Within LAK on r2SCAN geometries, an O atom (bonded to 2 In, 1 Ga and 1 Zn; 2.59 Å from the defect) at an O vacancy holding two H (charge +2; as one H on metal and a hydroxyl; the missing O was bonded to 2 In and 2 Zn; nearest metals In at 2.0 Å, In at 2.2 Å, Zn at 2.2 Å, Zn at 2.3 Å and Ga at 3.4 Å) in low-density amorphous structure of InGaZnO4 at 5.24 grams per cubic centimetre (remark: such values missed their lab check; a learned potential made the glass) is found to have an oxygen-17 quadrupolar coupling C_Q of 2.31 MHz.